Calculations on a tellurium substitutional on oxygen in monoclinic HfO2 in P21/c (3-coordinate O site, mean O–Hf bond length 2.08 Å, spin-only moments 1 μB (charge +1) and 0 μB (charge 0)) with HISS (remark: it has rearranged away from the named sites; one charge is never the lowest (negative U); such values missed their lab check) yield a vertical emission energy if radiative (electron capture at charge +1) of 2.20 eV and a vertical photoionization energy (electron release from charge 0) of 4.44 eV.